Calculated properties

- SnPb3SSe2Te (space group Pmmm): DFT (PBEsol) (remark: doubtful: the cell and its end members may not have kept one structure) mixing enthalpy with respect to Pmmm Pb4SSe2Te and Pmmm Sn4SSe2Te -3.036 meV atom⁻¹
- Pb2SSe2Sn2Te (space group Pmmm): DFT-LDA (remark: doubtful: the cell and its end members may not have kept one structure) mixing enthalpy with respect to Pmmm Pb4SSe2Te and Pmmm Sn4SSe2Te 3.864 meV atom⁻¹